According to r2SCAN meta-GGA, Sc2B3C3 (P63/mcm) has a heat of formation of -0.52 eV atom⁻¹.
At the r2SCAN meta-GGA level, RbNaTl2V2O7 (P3) shows a heat of formation of -2.17 eV atom⁻¹.